* 3C-SiC (space group F-43m), Au on Si's site, 3C polytype, charge +2, spin 1/2, about C3v symmetry, nucleus: Si with 4 C at 1.87 to 1.88 Å, 5.03 Å from the atom with the most spin, mean of 3 alike: PBEsol on HSE06 geometries (remark: the isotropic part lacks core polarization) isotropic ²⁹Si hyperfine coupling a -4.61 MHz, axial ²⁹Si hyperfine coupling b (A∥ = a + 2b) -1.30 MHz